{"formula": "amorphous ternary oxide containing gallium and zinc in a mole ratio of 1 to 1", "case": "Zn atom (bonded to 4 O; 2.51 Å from the defect) at interstitial H (charge -1; as a hydroxyl; nearest metals Zn at 2.4 Å, Zn at 2.5 Å, Ga at 2.6 Å, Zn at 2.7 Å and Ga at 2.9 Å)", "xc": "r2SCAN", "remark": "not checked against measurements; a learned potential made the glass; metals trap two of the electrons; without the cell's charged background, about 0.2 eV higher per unit of positive charge; with the core hole its sign may differ", "Zn 1s binding energy shift in the initial-state approximation, relative to the Zn mean in the pristine film [eV]": -0.51, "defect-induced initial-state shift in the Zn 1s binding energy of the same atom [eV]": 0.00}
{"formula": "Si0.75Ge0.25(001)/SiO2 heterostructure with the Si0.75Ge0.25 epitaxially strained to Si", "case": "Si atom (bonded to 3 Si at 2.35 to 2.43 Å; 2.0 Å from the defect's centre; 6.6 Å into the Si0.75Ge0.25 from the interface) at a Ge vacancy (charge -1; spin moment 1 μB; 7.7 Å into the Si0.75Ge0.25 from the interface) in a stack", "xc": "PBEsol ΔSCF on HSE06 geometries", "remark": "atoms' shifts narrowly missed their lab check; one small model of the interface; the alloy is an ordered stand-in; the frozen core made Si's shifts 12% too large in test molecules", "Si 2p core-level shift in the initial-state approximation, with respect to the same atom in the absence of the defect [eV]": -0.27, "core-hole screening contribution to the Si 2p shift with respect to the same atom in the absence of the defect [eV]": -0.27}